| crystal | symmetry | case | theory | mean nearest-neighbour distance [Å] | average Si-site bond length (14 nearest neighbors) [Å] |
|---|---|---|---|---|---|
| Fe2Co2Si (iron cobalt silicide) | R-3m | using the Fe2Co2Al cell parameters | DFT (PBEsol) | 2.413 | 2.594 |